Simulation summary

compound, system, theory, remark, Fermi-level density of states of cation layer 1 [per eV per cation], Fermi-level density of states of cation layer 2 [per eV per cation], Fermi-level density of states of cation layer 3 [per eV per cation], Fermi-level density of states of cation layer 4 [per eV per cation], Fermi-level density of states of cation layer 5 [per eV per cation], Fermi-level density of states of cation layer 6 [per eV per cation]
(001)-oriented polar orthorhombic Hf0.5Zr0.5O2 (space group Pca2_1) between short-circuited (110)-oriented tungsten electrodes, "8 cation planes thick, ordered alloy, bcc W strained to fit the film, abrupt single-domain model, polarization counted from cubic fluorite, with 1 O added for each outermost cation at its top interface, polarized away from the top interface, planes counted from the interface that the polarization points away from", r²SCAN+rVV10, not checked against measurements, 0.032, 0.0016, 0.00010, 1.2e-05, 4.9e-05, 0.00062